{"compound": "Cl solute atom at the [001] symmetric tilt Σ5 (310) grain boundary in face-centred cubic Rh", "system": "preferred segregation site, areal solute density 1/0.91 nm⁻²", "method": "r²SCAN", "minimum Cl-Rh distance from the solute [Å]": 2.33, "Bader charge of the Cl solute [e]": -0.45, "atomic volume of the Cl solute (Voronoi) [Å3]": 15.5}
{"compound": "chlorine at the coincidence-lattice interface of rhodium (111) with the tantalum-terminated (0001) face of WC-type TaN", "system": "most stable solute position, Γ = 1/1.00 atoms/nm², 16:13 interface supercell, twisted by 13.9°, TaN lattice strained 1.5% and 1.5%", "method": "r²SCAN", "remark": "an idealized interface, with no sites tried inside the TaN", "minimum Cl-Rh distance from the solute [Å]": 2.39, "Bader charge of the Cl solute [e]": -0.43, "atomic volume of the Cl solute (Voronoi) [Å3]": 14.8}